Simulation summary

Compound & Symmetry & Case & Method & Remark & Surface energy [J/m²] & expt. \\
\hline
Ba2LaO6Ta & C2/m, #12 & (010) face, film thickness 12.1 Å & SevenNet-0 (machine-learned potential) & - & 0.9 & - \\
Ba2K5Sb3 & I4/mmm, #139 & (100) face, film thickness 5.8 Å & PET-MAD-S 1.6 (machine-learned potential) & - & 0.3 & - \\
alpha-KHF2 & I4/mcm & (100) surface, 5.6 Å film & GGA-PBEsol & - & 0.2 & - \\
Sr-122 & I4/mmm, #139 & (101) face, film thickness 11.3 Å & GGA-PBE & doubtful & 1.2 & - \\
AsO6PbSb & P312, #149 & (11-20) face, film thickness 10.4 Å & MACE-MPA-0 (machine-learned potential) & - & 0.7 & - \\
titanium monosilicide & Cmmm, #65 & (100) face, film thickness 12.7 Å & GGA-PBE & doubtful: it includes the strain energy of another functional's geometry & 1.4 & - \\
As3Cs6In & P21/m, #11 & (010) face, film thickness 12.9 Å & GGA-PBE & - & 0.1 & - \\
Cu2MnSn & Ama2, #40 & (100) face, film thickness 4.3 Å & GGA-PBE & not the ground state; doubtful: it includes the strain energy of another functional's geometry & 1.0 & - \\
zircon-type lutetium orthovanadate & - & (110) face, film thickness 10.0 Å & r2SCAN+rVV10 & - & 1.1 & - \\
cuprite (cuprous oxide) & - & (111) face, film thickness 4.9 Å & PBE+D3 & doubtful: it includes the strain energy of another functional's geometry & 1.1 & - \\
Ni2Rh3 & C2/m, #12 & (100) face, film thickness 3.8 Å & GGA-PBE & - & 2.1 & - \\
barium carbonate & Pnma, #62 & (001) face, film thickness 13.3 Å & MACE-MPA-0+D3(BJ) (machine-learned potential) & - & 0.7 & - \\
Al4TaTi & Amm2, #38 & (010) face, film thickness 5.9 Å & r²SCAN & doubtful: it includes the strain energy of another functional's geometry & 2.0 & - \\
body-centered cubic niobium & - & (110) face, film thickness 18.7 Å & r²SCAN & doubtful: it includes the strain energy of another functional's geometry & 2.2 & Nb (Im-3m): mean surface energy 2.1 J/m² (high temperature, printed temperature unit doubtful) \\
MoNiTiW & F-43m, #216 & (110) face, film thickness 8.7 Å & EAM (force field) & - & 1.9 & - \\
ZrTiSi4 & F222 & (110) surface, 8.5 Å film & GGA-PBEsol & - & 2.3 & - \\
TiTaGe2 & Amm2 & (010) surface, 6.1 Å film & GGA-PBE & - & 1.6 & - \\
wurtzite zinc sulfide & - & (11-20) face, film thickness 7.6 Å & PBEsol+D3(BJ) & doubtful: it includes the strain energy of another functional's geometry & 0.7 & - \\
ScNb & P-6m2 & (11-20) surface, 9.2 Å film & GGA-PBEsol & doubtful: it includes the strain energy of another functional's geometry & 1.4 & - \\
tin disulfide & I-42d, #122 & (110) face, film thickness 12.2 Å & MACE-MPA-0 (machine-learned potential) & - & 0.4 & - \\
LaLiO4V & P4/nmm, #129 & (100) face, film thickness 3.8 Å & GGA-PBE & - & 0.7 & - \\
IrPtGeSi & P21/m & (010) surface, 5.5 Å film & PET-OMat-S (machine-learned potential) & - & 1.5 & - \\
Al2AsSb & R3m, #160 & (11-20) face, film thickness 4.2 Å & PET-OMat-S (machine-learned potential) & - & 0.5 & - \\
niobium diarsenide & C2/m, #12 & (100) face, film thickness 4.0 Å & GGA-PBEsol & doubtful: it includes the strain energy of another functional's geometry & 1.2 & - \\
B2CoNi & Amm2, #38 & (010) face, film thickness 4.3 Å & GGA-PBEsol & - & 3.3 & - \\
In2CTe & R3m & (11-20) surface, 6.0 Å film & GGA-PBE & - & 0.5 & - \\
thallium bismuth selenide & R-3m, #166 & (11-20) face, film thickness 8.6 Å & GGA-PBE & - & 0.2 & - \\
hexagonal lithium phosphide & P63/mmc, #194 & (11-20) face, film thickness 8.5 Å & r²SCAN & doubtful: it includes the strain energy of another functional's geometry & 0.8 & - \\
Be3Ni & I4/mmm, #139 & (100) face, film thickness 6.3 Å & GGA-PBE & doubtful: it includes the strain energy of another functional's geometry & 2.4 & - \\
MnFeNi2 & I-4m2 & (100) surface, 7.1 Å film & GGA-PBE & - & 2.1 & - \\
GaIn2Sb3 & P3m1, #156 & (11-20) face, film thickness 9.0 Å & SevenNet-0 (machine-learned potential) & - & 0.3 & - \\
IrLaP & I41md, #109 & (110) face, film thickness 7.3 Å & GGA-PBEsol & - & 1.2 & - \\